First-principles data

PBEsol ΔSCF on r2SCAN+rVV10 geometries predicts that a surface Al atom (bonded to 3 O, and to F of the adsorbate; 0.3 Å above the adsorbate-free surface's top heavy atom; one of 2 alike) beside the adsorbed product of the step MoF6 → MoF5* + F* on clean (0001)-oriented α-Al₂O₃ surface (coverage 0.73 per nm²) (remark: its lab check passed, but had no case like this; the product may have lower forms) has an Al 2p3/2 chemical shift referenced to the substrate's own Al 2p3/2 line of 0.49 eV.
r2SCAN ΔSCF on r2SCAN+rVV10 geometries gives a surface Al atom (bonded to 6 Ru and 3 Al, and to Cl of the adsorbate; level with the adsorbate-free surface's top heavy atom) beside reacted SiHCl3 (split into Cl2Si (on Ru), H (on Ru) and Cl (on Al and Ru)) on pristine RuAl (110) facet (coverage 1.00 per nm²) (remark: its lab check passed, but had no case like this; other products may be lower) an Al 2p3/2 chemical shift referenced to the substrate's own Al 2p3/2 line of 0.66 eV, an initial-state contribution to the substrate-referenced aluminum 2p3/2 binding-energy shift of 0.79 eV and an Al 2p3/2 XPS shift due to final-state effects, measured from the substrate's own peak of -0.13 eV.
HSE06 ΔSCF on r2SCAN+rVV10 geometries predicts that an Al atom (in C4H10Al; bonded to 2 C, and to 2 N of the surface) of the adsorbed product of the step N-H* + AlEt3 → N-AlEt2* + C2H6 on AlN(101̄0) surface with every topmost Al capped by one NH₂ and every topmost N by one H (coverage 1.08 per nm²) (remark: its lab check passed, but had no case like this; the product may have lower forms) has an Al 2p3/2 chemical shift referenced to the substrate's own Al 2p3/2 line of -0.34 eV.
r2SCAN ΔSCF on r2SCAN+rVV10 geometries gives an Al atom (bonded to 2 C and Cl, and to Ni of the surface) of intact adsorbed AlMe2Cl on bare NiAl(110) (coverage 1.08 per nm²) (remark: not checked against measurements) an Al 2p3/2 binding energy plus the adsorbate-free surface's work function, minus the 2p3/2 binding energy of Al bonded to 2 C and Cl in gaseous AlMe2Cl of -3.14 eV, an initial-state part of the Al 2p3/2 shift (relative to Al bonded to 2 C and Cl in gaseous AlMe2Cl, after adding the adsorbate-free surface's work function) of -0.32 eV and a final-state (screening) part of the Al 2p3/2 shift (relative to Al bonded to 2 C and Cl in gaseous AlMe2Cl, after adding the adsorbate-free surface's work function) of -2.82 eV.
r2SCAN ΔSCF on r2SCAN+rVV10 geometries gives an Al atom (in C2H6Al; bonded to 2 C, and to O of the surface) of the adsorbed product of the step O-SiMe3* + Al2Me6 → O-Al2Me5* + SiMe4 (earlier: SiMe3(NMe2) binds at O-H and loses NMe2 as HNMe2) on α-cristobalite SiO₂(101) with 4.9 Q³ silanols/nm² (coverage 0.61 per nm²) (remark: not checked against measurements; the product may have lower forms) a core-level Al 2p3/2 binding-energy shift (relative to Al bonded to 4 C in gaseous Al2Me6) of -0.08 eV, an initial-state part of the Al 2p3/2 shift (relative to Al bonded to 4 C in gaseous Al2Me6) of 0.39 eV and a final-state (screening) part of the Al 2p3/2 shift (relative to Al bonded to 4 C in gaseous Al2Me6) of -0.47 eV.
r2SCAN ΔSCF on r2SCAN+rVV10 geometries predicts that an Al atom (bonded to C and 2 Cl, and to Si of the surface) of intact adsorbed AlMeCl2 on p(2×2) asymmetric-dimer reconstruction of clean Si(100) (coverage 0.85 per nm²) (remark: not checked against measurements; at best metastable, as a reacted form is lower) has a core-level Al 2p3/2 binding-energy shift (relative to Al bonded to C and 2 Cl in gaseous AlMeCl2) of -2.15 eV, an initial-state part of the Al 2p3/2 shift (relative to Al bonded to C and 2 Cl in gaseous AlMeCl2) of 0.25 eV and a final-state (screening) part of the Al 2p3/2 shift (relative to Al bonded to C and 2 Cl in gaseous AlMeCl2) of -2.40 eV.
PBEsol ΔSCF on r2SCAN+rVV10 geometries gives an Al atom (in CH3Al; bonded to C, and to 3 N of the surface) of reacted AlMe2Cl (split into CH3Al (on N), CH3 (on Si) and Cl (on Si)) on beta-Si₃N₄ (101̄0) (clean surface) (coverage 0.76 per nm²) (remark: not checked against measurements; other products may be lower) a chemical shift of the aluminum 2p3/2 binding energy relative to aluminum bound to 2 C and Cl in vapour-phase dimethylaluminium chloride of -0.89 eV.